Q: What does HSE06 hybrid DFT give for interstitial H in Na2Ba2UO2S4 in P-1?
A: The (+1/0) defect level above the top of the valence band is 1.23 eV and the (+1/0) defect level below the bottom of the conduction band is 1.33 eV.